First-principles data

## Zn4Te3Se in Cm, No. 8
DFT (r2SCAN) results
remark: doubtful: this method may have relaxed the cell to another structure than the given one
hole eff. mass (directional harmonic avg.): 0.432 m0
arithmetic mean of the Voigt and Reuss shear moduli: 9.84 GPa
aggregate Young's modulus Y (VRH): 24.50 GPa
maximum phonon frequency at Γ (simulation cell): 237.2 1/cm
formation energy referenced to the I4/m phases of ZnSe and ZnTe: 10.18 meV atom⁻¹

## MgAl2Te4 in I-4
N12 results
hole eff. mass (directional harmonic avg.): 0.401 m0
arithmetic mean of the Voigt and Reuss shear moduli: 15.76 GPa
aggregate Young's modulus Y (VRH): 39.77 GPa
second-order elastic constant C11: 40.97 GPa
second-order elastic constant C12: 16.73 GPa

## Mg3Zn3S2Te2Se2 in Cm, No. 8
hybrid DFT (HSE06) results
remark: doubtful
hole eff. mass (directional harmonic avg.): 0.419 m0

## BaAgSbSe3 in P2_1/m, No. 11
DFT (r2SCAN) results
remark: doubtful
hole eff. mass (directional harmonic avg.): 0.935 m0

## Cs2HgClBr3 in Immm, No. 71
DFT-PBEsol results
hole eff. mass (directional harmonic avg.): 0.563 m0
arithmetic mean of the Voigt and Reuss shear moduli: 5.29 GPa
aggregate Young's modulus Y (VRH): 14.29 GPa
Voigt-Reuss-Hill Poisson ratio ν_VRH: 0.349
longitudinal sound velocity vl (polycrystalline): 2.202 km/s

## Au2InScSe3S in P1, No. 1
DFT-PBEsol results
remark: doubtful
hole eff. mass (directional harmonic avg.): 0.716 m0

## ScAlO3 (scandium aluminate) in R3c, No. 161
DFT-PBEsol results
hole eff. mass (directional harmonic avg.): 1.096 m0
arithmetic mean of the Voigt and Reuss shear moduli: 103.3 GPa
aggregate Young's modulus Y (VRH): 262.4 GPa
second-order elastic constant C11: 382.5 GPa
second-order elastic constant C12: 177.3 GPa
second-order elastic constant C13: 99.27 GPa
experimental value: ScAlO3 (perovskite, Pnma): shear modulus 140 GPa (isotropic aggregate value)

## Sr2TeCl2 in P-3m1, No. 164
DFT (r2SCAN) results
remark: doubtful
hole eff. mass (directional harmonic avg.): 0.839 m0

## Au2ZnSiSe4 in I-4, No. 82
DFT (r2SCAN) results
remark: doubtful: the gap is so narrow that the bands may be inverted
hole eff. mass (directional harmonic avg.): 0.134 m0

## Zr3Pd4BiAs3 in I222, No. 23
DFT-PBEsol results
remark: doubtful
hole eff. mass (directional harmonic avg.): 0.564 m0

## Ag2AsPN4 in I-4, No. 82
DFT (LDA) results
remark: doubtful
hole eff. mass (directional harmonic avg.): 1.542 m0

## LiYNiSi in F-43m, No. 216
DFT (LDA) results
hole eff. mass (directional harmonic avg.): 0.397 m0
arithmetic mean of the Voigt and Reuss shear moduli: 54.48 GPa
aggregate Young's modulus Y (VRH): 140.8 GPa
second-order elastic constant C11: 200.0 GPa
second-order elastic constant C12: 69.31 GPa

## CaInO2I in C2/m, No. 12
DFT-PBEsol results
hole eff. mass (directional harmonic avg.): 0.916 m0
arithmetic mean of the Voigt and Reuss shear moduli: 20.92 GPa
aggregate Young's modulus Y (VRH): 55.78 GPa
Voigt-Reuss-Hill Poisson ratio ν_VRH: 0.333
longitudinal sound velocity vl (polycrystalline): 4.025 km/s

## MgGeN2 in R-3m
DFT-PBEsol results
remark: doubtful: the gap is so narrow that the bands may be inverted
hole eff. mass (directional harmonic avg.): 0.979 m0

## Sr2Zr3O8 in C2/m, No. 12
DFT (r2SCAN) results
hole eff. mass (directional harmonic avg.): 2.255 m0
maximum phonon frequency at Γ (simulation cell): 646.4 1/cm

## Sc4Te5Se in C2, No. 5
OFR2 results
hole eff. mass (directional harmonic avg.): 0.205 m0
formation energy referenced to the R-3c phases of Sc2Se3 and Sc2Te3: 13.04 meV atom⁻¹

## Sc2AlGaN4 in R3m, No. 160
DFT (LDA) results
hole eff. mass (directional harmonic avg.): 0.692 m0

## K2H2Se in C2/c, No. 15
DFT-PBEsol results
remark: doubtful
hole eff. mass (directional harmonic avg.): 2.980 m0

## CAsO3 in R-3m, No. 166
MS-B86bl results
remark: doubtful
hole eff. mass (directional harmonic avg.): 0.727 m0

## AgAuAl2S4 in I-4, No. 82
DFT (r2SCAN) results
remark: doubtful
hole eff. mass (directional harmonic avg.): 0.943 m0

## Sc4InGaN6 in P2/m, No. 10
LMBJ results
hole eff. mass (directional harmonic avg.): 0.481 m0

## Ge2TeS2 in Cc, No. 9
DFT-PBEsol results
hole eff. mass (directional harmonic avg.): 0.693 m0
arithmetic mean of the Voigt and Reuss shear moduli: 4.41 GPa
aggregate Young's modulus Y (VRH): 11.16 GPa
Voigt-Reuss-Hill Poisson ratio ν_VRH: 0.264
longitudinal sound velocity vl (polycrystalline): 2.017 km/s
aggregate shear-wave velocity VS: 1.142 km/s

## Ba4H4At3I in I4mm, No. 107
optB86b-vdW results
hole eff. mass (directional harmonic avg.): 0.597 m0

## HfPtS3Se in Cm
TM results
remark: doubtful
hole eff. mass (directional harmonic avg.): 0.468 m0

## MgCdZn5O7 in R3m
DFT (LDA) results
hole eff. mass (directional harmonic avg.): 0.857 m0

## CaPdO3 in R-3
mTASK results
hole eff. mass (directional harmonic avg.): 4.244 m0

## AgCuGa2O4 in P-6m2
r2SCAN-L results
remark: doubtful
hole eff. mass (directional harmonic avg.): 5.094 m0

## CaTlSeCl in R3m, No. 160
DFT (LDA) results
hole eff. mass (directional harmonic avg.): 0.519 m0
arithmetic mean of the Voigt and Reuss shear moduli: 13.78 GPa
aggregate Young's modulus Y (VRH): 35.66 GPa
second-order elastic constant C11: 53.59 GPa
second-order elastic constant C12: 20.69 GPa

## MgPb2SSe2 in Cmc2_1, No. 36
HLE17 results
hole eff. mass (directional harmonic avg.): 0.426 m0

## Cd6S2Se3Te in P3m1, No. 156
DFT (r2SCAN) results
hole eff. mass (directional harmonic avg.): 0.321 m0

## LiSr2AuO4 in P4/mmm, No. 123
DFT-PBEsol results
hole eff. mass (directional harmonic avg.): 1.254 m0
arithmetic mean of the Voigt and Reuss shear moduli: 50.03 GPa
aggregate Young's modulus Y (VRH): 128.0 GPa
second-order elastic constant C11: 242.2 GPa
second-order elastic constant C12: 55.90 GPa

## FrTlInCl3 in Cmmm, No. 65
DFT-PBEsol results
hole eff. mass (directional harmonic avg.): 0.597 m0
maximum phonon frequency at Γ (simulation cell): 150.5 1/cm